Calculated properties

r2SCAN+rVV10 run on single P atom on free-standing monolayer 1H-MoS2 with two S vacancies, one per face, as close together as possible (remark: bonds of the sheet break open; only between two bound sites, not for getting free; leaving the opening costs more) finished: zero-point correction to the translocation barrier relative to the initial adsorption site = 0.00 eV
r2SCAN+rVV10 run on one P atom on free-standing monolayer 1H-WSe2 with two Se vacancies, one in each face and as close as they can be (remark: bonds of the sheet break open; only between two bound sites, not for getting free; leaving the opening costs more) finished: zero-point correction to the translocation barrier relative to the initial adsorption site = -0.01 eV